First-principles data

At the rev-vdW-DF2 on r2SCAN+rVV10 geometries level, one Cr atom on free-standing monolayer graphene with a single C vacancy at 2% biaxial stretching (remark: the same calculation in r2SCAN+rVV10 missed its lab check) shows an E<sub>sheet</sub> + E<sub>free</sub> atom − E<sub>sheet</sub>+atom at the most stable site of 6.91 eV and an energy of the transition state for crossing the sheet, with the free atom as zero of -4.22 eV.